Computed values

[DFT (LDA)] VNbO4 (space group Pmma), +3% uniaxial strain along [010], other dimensions held: magnetic moment = 0.27 μB per atom
[DFT (PBE)] LuLa6Ni3 (space group P63mc): magnetic moment = 0.00 μB per atom